Task: estimate the r2SCAN+rVV10 and r2SCAN result for Ba2SiSe5 (space group Cm).
Answer: elastic constant C11 51.4 GPa, elastic constant C12 24.1 GPa, elastic constant C13 25.1 GPa, elastic constant C22 72.0 GPa, elastic constant C23 12.7 GPa and elastic constant C33 49.4 GPa

Task: estimate the r2SCAN+rVV10 and r2SCAN result for Ag2CdSiTe2Se2 (space group Fmm2).
Answer: elastic constant C44 13.3 GPa, elastic constant C55 18.8 GPa and elastic constant C66 8.7 GPa

Task: estimate the r²SCAN result for AgCuHgSiS4 (space group I-4).
Answer: elastic constant C11 94.7 GPa, elastic constant C12 64.4 GPa, elastic constant C13 61.5 GPa, elastic constant C33 85.5 GPa, elastic constant C44 27.8 GPa and elastic constant C66 32.2 GPa

Task: estimate the r²SCAN result for ScHfTaO6 (space group P42nm).
Answer: elastic constant C11 279 GPa, elastic constant C12 192 GPa, elastic constant C13 146 GPa, elastic constant C33 470 GPa, elastic constant C44 103 GPa and elastic constant C66 211 GPa

Q: What does r2SCAN+rVV10 and r2SCAN give for InAlSb2 (space group I-42d)?
A: The elastic constant C11 is 76.3 GPa, the elastic constant C12 is 39.6 GPa, the elastic constant C13 is 39.8 GPa, the elastic constant C33 is 76.4 GPa, the elastic constant C44 is 35.2 GPa and the elastic constant C66 is 35.2 GPa.

Task: estimate the r²SCAN result for Cu2Ga2Se3S (space group C2).
Answer: elastic constant C46 -0.4 GPa

Q: What does r2SCAN+U give for LaCoTeO6 (space group P312)?
A: The elastic constant C11 is 273 GPa, the elastic constant C12 is 127 GPa, the elastic constant C13 is 103 GPa, the elastic constant C33 is 208 GPa, the elastic constant C44 is 62.6 GPa and the elastic constant C15 is -26.8 GPa.

Q: What does r²SCAN give for Zr2Pd2InBi (space group I-42d)?
A: The elastic constant C11 is 180 GPa, the elastic constant C12 is 88.5 GPa, the elastic constant C13 is 87.4 GPa, the elastic constant C33 is 175 GPa, the elastic constant C44 is 58.4 GPa and the elastic constant C66 is 57.8 GPa.

Task: estimate the r2SCAN+rVV10 and r2SCAN result for Mg3BiSb (space group P3m1).
Answer: elastic constant C11 77.8 GPa, elastic constant C12 38.8 GPa, elastic constant C13 21.7 GPa, elastic constant C33 84.3 GPa, elastic constant C44 16.4 GPa and elastic constant C14 -6.4 GPa

Q: What does r²SCAN give for NaSi2O4(OH)·H2O (space group Fdd2)?
A: The elastic constant C44 is 24.8 GPa, the elastic constant C55 is 21.9 GPa and the elastic constant C66 is 58.5 GPa.

Task: estimate the r²SCAN result for BaPdWO6 (space group P312).
Answer: elastic constant C11 186 GPa, elastic constant C12 98.8 GPa, elastic constant C13 62.0 GPa, elastic constant C33 107 GPa, elastic constant C44 33.6 GPa and elastic constant C15 -14.3 GPa

Q: What does r2SCAN+U and HSE06 give for CaZnNiF6 (space group P42nm)?
A: The elastic constant C11 is 121 GPa, the elastic constant C12 is 95.2 GPa, the elastic constant C13 is 78.2 GPa, the elastic constant C33 is 180 GPa, the elastic constant C44 is 28.1 GPa and the elastic constant C66 is 83.2 GPa.

Q: What does r²SCAN give for Zn4SeS3 (space group R3m)?
A: The elastic constant C11 is 129 GPa, the elastic constant C12 is 51.7 GPa, the elastic constant C13 is 43.2 GPa, the elastic constant C33 is 139 GPa, the elastic constant C44 is 29.5 GPa and the elastic constant C14 is 12.6 GPa.

Task: estimate the r²SCAN result for LiZnP (space group F-43m).
Answer: elastic constant C11 139 GPa, elastic constant C12 35.9 GPa and elastic constant C44 61.4 GPa

Task: estimate the r²SCAN result for MgZn2WO6 (space group R3).
Answer: elastic constant C15 1.4 GPa

Q: What does r²SCAN give for CsCd(NO2)3 (space group R3)?
A: The elastic constant C11 is 53.7 GPa, the elastic constant C12 is 26.5 GPa, the elastic constant C13 is 25.8 GPa, the elastic constant C33 is 51.3 GPa, the elastic constant C44 is 15.9 GPa and the elastic constant C14 is 2.8 GPa.

Q: What does r²SCAN give for BaB5O7F3 (space group Cmc21)?
A: The elastic constant C11 is 183 GPa, the elastic constant C12 is 3.6 GPa, the elastic constant C13 is 13.7 GPa, the elastic constant C22 is 59.6 GPa, the elastic constant C23 is 3.9 GPa and the elastic constant C33 is 47.4 GPa.

Q: What does r2SCAN and PBEsol+U give for ScIn2CrS6 (space group R3)?
A: The elastic constant C11 is 145 GPa, the elastic constant C12 is 67.6 GPa, the elastic constant C13 is 59.7 GPa, the elastic constant C33 is 128 GPa, the elastic constant C44 is 41.5 GPa and the elastic constant C14 is -3.4 GPa.

Q: What does r²SCAN give for BeSnN2 (space group Pna21)?
A: The elastic constant C11 is 306 GPa, the elastic constant C12 is 107 GPa, the elastic constant C13 is 91.5 GPa, the elastic constant C22 is 313 GPa, the elastic constant C23 is 83.9 GPa and the elastic constant C33 is 345 GPa.

Q: What does r²SCAN give for Mg2ZrSnO6 (space group R3)?
A: The elastic constant C15 is -3.9 GPa.

Task: estimate the r2SCAN+rVV10 and HSE06 result for C5H4MnN2O5 (space group P21).
Answer: elastic constant C46 -0.1 GPa

Q: What does r²SCAN give for K3VO2(SO4)2 (space group P21)?
A: The elastic constant C44 is 11.3 GPa, the elastic constant C55 is 10.4 GPa, the elastic constant C66 is 12.0 GPa, the elastic constant C15 is -3.1 GPa, the elastic constant C25 is 2.6 GPa and the elastic constant C35 is -5.0 GPa.

Q: What does r²SCAN give for 2H-GaAs?
A: The elastic constant C11 is 141 GPa, the elastic constant C12 is 45.2 GPa, the elastic constant C13 is 28.0 GPa, the elastic constant C33 is 165 GPa and the elastic constant C44 is 38.5 GPa.

Task: estimate the r2SCAN+rVV10 and r2SCAN result for Ga5As3Se3 (space group Pmm2).
Answer: elastic constant C44 35.6 GPa, elastic constant C55 44.0 GPa and elastic constant C66 15.3 GPa

Q: What does r²SCAN give for Rb2TiSi6O15 (space group Cc)?
A: The elastic constant C11 is 118 GPa, the elastic constant C12 is 2.9 GPa, the elastic constant C13 is 25.8 GPa, the elastic constant C22 is 85.6 GPa, the elastic constant C23 is 6.9 GPa and the elastic constant C33 is 108 GPa.

Task: estimate the r²SCAN result for Mg2Si5N8 (space group Cc).
Answer: elastic constant C44 120 GPa, elastic constant C55 111 GPa, elastic constant C66 106 GPa, elastic constant C15 -11.2 GPa, elastic constant C25 5.6 GPa and elastic constant C35 -17.7 GPa

Q: What does r2SCAN+U and HSE06 give for ZrV2O6 (space group Cm)?
A: The elastic constant C44 is 91.4 GPa, the elastic constant C55 is 90.6 GPa, the elastic constant C66 is 47.3 GPa, the elastic constant C15 is 4.2 GPa, the elastic constant C25 is -26.4 GPa and the elastic constant C35 is -47.6 GPa.

Q: What does r²SCAN give for ε-VO(PO4) (space group Cc)?
A: The elastic constant C44 is 24.3 GPa, the elastic constant C55 is 62.5 GPa, the elastic constant C66 is 68.5 GPa, the elastic constant C15 is -57.6 GPa, the elastic constant C25 is -4.0 GPa and the elastic constant C35 is -38.1 GPa.

Task: estimate the r²SCAN result for Rb3BiO3 (space group P213).
Answer: elastic constant C11 28.7 GPa, elastic constant C12 14.8 GPa and elastic constant C44 10.0 GPa

Task: estimate the r²SCAN result for AlTaO4 (space group Pnc2).
Answer: elastic constant C11 415 GPa, elastic constant C12 170 GPa, elastic constant C13 106 GPa, elastic constant C22 391 GPa, elastic constant C23 181 GPa and elastic constant C33 326 GPa

Task: estimate the r²SCAN result for Y2P4O13 (space group C2221).
Answer: elastic constant C11 154 GPa, elastic constant C12 22.2 GPa, elastic constant C13 30.2 GPa, elastic constant C22 136 GPa, elastic constant C23 67.0 GPa and elastic constant C33 162 GPa

Task: estimate the r2SCAN+rVV10 and r2SCAN result for Hg3Te2Cl2 (space group I213).
Answer: elastic constant C11 38.2 GPa, elastic constant C12 18.2 GPa and elastic constant C44 8.2 GPa